Simulation summary

r²SCAN gives GeSc2S4 (Cmme) a density of 3.342 g/cm³, an average distance from each atom to its closest neighbor of 2.576 Å, a length of lattice vector a of 7.378 Å, a lattice constant b of 10.44 Å and a c of 7.499 Å.